First-principles data

Within PBEsol, from the optical spectrum, Al1 Sn2 Zr5 in I4/mcm, tetragonal (wavelength: 633, thickness: 10) is found to have a Drude plasma frequency of 2.37 eV.

Ga7 Pt4 Tb3 in C2/m, monoclinic was studied in r2SCAN, from the optical spectrum, where its Drude plasma frequency equals 3.72 eV.

Sc2In3Al in Cmmm was studied in r2SCAN, from the optical spectrum, where its Drude plasma frequency equals 4.27 eV.

Within PBEsol, from the optical spectrum, N3 Sc2 Zr1 in Immm, orthorhombic (wavelength: 633, thickness: 10) is found to have a Drude plasma frequency of 5.66 eV.

Nd1 Ni2 Si2 in I4/mmm, tetragonal was studied in r2SCAN+rVV10, from the optical spectrum, where its Drude plasma frequency equals 4.99 eV.

Within r2SCAN, from the optical spectrum, B2 YSb is found to have a Drude plasma frequency of 3.72 eV.

Al3 La2 Sn1 in P6/mmm, hexagonal was studied in r2SCAN, from the optical spectrum, where its Drude plasma frequency equals 3.18 eV.

Within r2SCAN, from the optical spectrum, Co3 Sn4 in C2/m, monoclinic is found to have a Drude plasma frequency of 2.88 eV.

Within r2SCAN, from the optical spectrum, C2 Hf1 Ta3 in P-3m1, trigonal is found to have a Drude plasma frequency of 3.85 eV.

Within r2SCAN, from the optical spectrum, CaYSi2 in Amm2 is found to have a Drude plasma frequency of 3.26 eV.

Within r2SCAN, from the optical spectrum, C4 Ta1 Ti4 in I4/m, tetragonal is found to have a Drude plasma frequency of 3.72 eV.

Within r2SCAN, from the optical spectrum, Hf1 N2 Ta1 in P4/mmm, tetragonal is found to have a Drude plasma frequency of 9.95 eV.

ordered Zr0.5Ti0.5Zn in P4/mmm, tetragonal was studied in r2SCAN, from the optical spectrum, where its Drude plasma frequency equals 1.87 eV.

Within r2SCAN, from the optical spectrum, Co5 Fe1 Ga4 in R-3m, rhombohedral (wavelength: 633, thickness: 10) is found to have a Drude plasma frequency of 3.60 eV.

Pd1 Zn2 in Cmm2, orthorhombic was studied in r2SCAN, from the optical spectrum, where its Drude plasma frequency equals 3.61 eV.

S1 Tb1 in Fm-3m, cubic was studied in r2SCAN, from the optical spectrum, where its Drude plasma frequency equals 7.06 eV.

Within r2SCAN+rVV10, from the optical spectrum, CaNiIn2 in Cmcm is found to have a Drude plasma frequency of 4.68 eV.

Within r2SCAN, from the optical spectrum, Ba1 Os1 Si1 in P4/nmm, tetragonal is found to have a Drude plasma frequency of 2.27 eV.

Within r2SCAN, from the optical spectrum, Pd12 W1 in Im-3, cubic is found to have a Drude plasma frequency of 2.33 eV.

Within r2SCAN+rVV10, from the optical spectrum, Hf4CN in Cmmm is found to have a Drude plasma frequency of 4.28 eV.

Within r2SCAN+rVV10, from the optical spectrum, Sn3 Te3 Y10 in P-62m, hexagonal is found to have a Drude plasma frequency of 2.24 eV.

Within r2SCAN, from the optical spectrum, In6 K1 Pt1 in P4/mmm, tetragonal is found to have a Drude plasma frequency of 5.12 eV.

telluropalladinite (Pd9Te4) was studied in r2SCAN, from the optical spectrum, where its Drude plasma frequency equals 1.57 eV.

Ag7 Cu1 in P4/mmm, tetragonal was studied in r2SCAN, from the optical spectrum, where its Drude plasma frequency equals 8.98 eV.